[PBEsol on r²SCAN+rVV10 geometries] free-standing HfO2 slab (parent phase: polar orthorhombic Pca21, orientation: (001), cation layers: 6), bulk polarization along c, 1×2 supercell, F⁻ bound to the positive termination and F in place of O on the negative one, 1 of each per 52 Å² cell (remark: not checked against measurements; includes the effect of the field from its faces' net charge; rough, as the bare film leaves this phase): energy change ΔE on adding charges to the faces of the bare film by uptake of HF and loss of H2O (per pair, negative when favoured) = -0.005 eV
[LDA on r²SCAN+rVV10 geometries] t-Hf0.5Zr0.5O2 (100) slab in vacuum (P42/nmc, 8 cation layers), indexed with a = 3.6 Å, b = 3.6 Å, c = 5.2 Å, alternating Hf/Zr layers, coverage of 5 H2O per 37 Å² surface cell on each side (remark: the same calculation in r2SCAN+rVV10 missed its lab check; rough, as the bare film leaves this phase): energy of adsorption on the initially bare film, per H2O (negative when energetically favoured) = -1.331 eV
[one-shot HSE06 on r²SCAN+rVV10 orbitals and geometries] free-standing ZrO2 slab (parent phase: polar orthorhombic Pca21, orientation: (011), cation layers: 8), spontaneous polarization along c, positive termination gains 1 F⁻ and negative termination gains 1 H⁺, both per 38 Å² (remark: not checked against measurements; rough, as the bare film leaves this phase): energy of reaction of the pristine film with HF, per charge pair formed on its faces (negative if exothermic) = -1.184 eV